Task: estimate the r²SCAN+U result for SrMn5O6 [P31m].
Answer: formation enthalpy -2.12 eV per atom

Q: What does r2SCAN give for Y3GaGe [Pnma]?
A: The magnetic moment per atom is 0.10 μB/atom.